Simulation summary

With transition-state theory on HSE06-D3(BJ)//r2SCAN+rVV10, we obtain for the reaction O-H* + PH3 → O-PH2* + H2 on amorphous SiO₂ with 4.1 OH/nm² (1.45 nm² supercell, gas pressure 10 Pa) (remark: r2SCAN+rVV10 missed its lab check on sticking probabilities; one patch of a glass that a learned potential made; the slab has a lower form) a log10(r_net / s⁻¹) per site at 150 °C, competing reactions neglected of -28.6, a log10(r_net / s⁻¹) per site at 250 °C, competing reactions neglected of -23.0, a log10(r_net / s⁻¹) per site at 350 °C, competing reactions neglected of -19.2 and a log10(r_net / s⁻¹) per site at 450 °C, competing reactions neglected of -16.4.